Computed values

dissociation of adsorbed CH2CH into adsorbed CH2 and CH on the Si-terminated NbSi2(10-12) surface / optB88-vdW//rev-vdW-DF2 (remark: not checked against measurements) / energy change of the surface reaction, each species adsorbed on its own: -0.35 eV
Si(110) with one F on each top Si atom, etch step (*Si)(*SiF)2SiF + F(g) → (*SiF)2SiF2 + *Si• (F• breaking the Si-Si back bond), 1.25 nm² cell / r2SCAN+rVV10 (remark: not checked against measurements) / reaction energy from the separated reactants to the product: -3.58 eV
amorphous WO3 slab with a surface OH density of 4.1 per nm², modeling the native oxide on tungsten, reaction HfCp2Cl2 → Hf(C5H5)2Cl* + Cl* (HfCp2Cl2 = dichlorobis(cyclopentadienyl)hafnium), 1.46 nm² cell / rev-vdW-DF2//r2SCAN+rVV10 (remark: not checked against measurements; one patch of a glass that a learned potential made) / reaction energy before product desorption, relative to the separated reactants: -0.80 eV
bare θ-TaN(0001), ending in Ta, etch step HCl(g) → Cl (on 3 Ta) + H (on 3 Ta) (HCl breaking its H-Cl bond), 0.89 nm² cell / r2SCAN+rVV10 (remark: not checked against measurements; its electronic state is in doubt; the surface is metastable, as it has a lower form) / reaction energy from the separated reactants to the product: -4.38 eV
clean Si(001)-2×1 with +3.0% in-plane biaxial strain, reaction Ge (adatom) + Si (top layer) → Ge (top layer) + Si (adatom) (an adatom's exchange into the top layer), 2.51 nm² cell / HSE06-D3(BJ)//r2SCAN+rVV10 (remark: not checked against measurements; a bare dimer is flat rather than buckled in some state; on this stretched face a flat dimer may be lower) / reaction energy: 0.65 eV / reaction energy to the product, at the best site found: 0.38 eV
the reaction NH3* + F* → NH2* + HF* on Si-terminated MnP-type RhSi(011) (axes b < a < c) / rev-vdW-DF2 (remark: not checked against measurements) / energy change of the surface reaction, each species adsorbed on its own: 1.56 eV
reaction RuCp(CO)* → Ru(CO)* + (Cp)* on Ru(10-11) / rev-vdW-DF2 (remark: this method puts whole depositions too far uphill) / energy change of the surface reaction, each species adsorbed on its own: -0.15 eV
scission of SiH2I* into SiH2* and I* on the (100) face of the δ phase of Ni2Si terminated by Ni (axes b < a < c) / optB88-vdW//rev-vdW-DF2 (remark: not checked against measurements; a pose with a barely broken bond is lower) / energy change of the surface reaction, each species adsorbed on its own: -0.23 eV
decomposition of HCN* into CN* and H* over Ni/Si-terminated NiSi(010) (lattice constants ordered b < a < c) / RPBE//rev-vdW-DF2 (remark: not checked against measurements) / energy change of the surface reaction, each species adsorbed on its own: 0.28 eV
amorphous Si3N4 with 4.3 NH2 and 4.3 NH per nm², reaction N-H* + EtI → N-C2H5* + HI (EtI = iodoethane), 1.16 nm² cell / ωB97M-V//r2SCAN+rVV10 (remark: not checked against measurements; its edge-sharing tetrahedra may be unusually reactive; one patch of a glass that a learned potential made; the slab has a lower form) / ΔE_rxn (separated reactants → separated products): 0.18 eV
reaction cyclo[CCCCHCHCH]* → CCHCHCHCC* on Si-terminated tetragonal WSi2(112) / rev-vdW-DF2 (remark: not checked against measurements) / energy change of the surface reaction, each species adsorbed on its own: 0.82 eV
scission of surface-bound Rh(C2H4)(PF3)2 into surface-bound Rh(PF3)2 and C2H4 on Rh(111) / optB88-vdW//rev-vdW-DF2 (remark: this method puts whole depositions too far uphill) / energy change of the surface reaction, each species adsorbed on its own: -0.03 eV
scission of surface-bound CCH2CH2CCCH2CHC into surface-bound CCH2CH2C and CCH2CHC on Ir(211) / rev-vdW-DF2 (remark: not checked against measurements) / energy change of the surface reaction, each species adsorbed on its own: -0.30 eV
methylated a-SiO2 (SiOCH model) with 2.8 Si-CH3 and 1.4 OH per nm², reaction O-H* + Ru(dmbd)(CO)3 → O-Ru(CO)3(dmbd·H)* (Ru(dmbd)(CO)3 = tricarbonyl(2,3-dimethylbutadiene)ruthenium) at a full inhibitor layer of acetic acid (bound by AcOH + OH* → C2H3O2* + H2O; 0.7 per nm²), 1.45 nm² cell / ωB97M-V//r2SCAN+rVV10 (remark: not checked against measurements; one patch of a glass that a learned potential made; the slab may have a lower form) / reaction energy before product desorption, relative to the separated reactants: 1.43 eV
hydroxylated m-ZrO2(-111) surface (4.5 bridging OH/nm²), reaction MoCp2H2 → MoH(C5H5)2* + H* (MoCp2H2 = bis(cyclopentadienyl)dihydridomolybdenum), 1.33 nm² cell / r2SCAN+rVV10 (remark: not checked against measurements) / energy of the adsorbed products relative to the separated reactants, with surface annealing: -0.10 eV
NH-functionalized TiN(111) with all sites of the next N plane taken by NH, reaction N-H* + HfCl4 → N-HfCl3* + HCl, 0.93 nm² cell / r2SCAN+rVV10 (remark: not checked against measurements) / reaction energy before product desorption, relative to the separated reactants: -1.64 eV / ΔE_rxn (separated reactants → separated products): -1.20 eV / energy required to desorb the gaseous product: 0.44 eV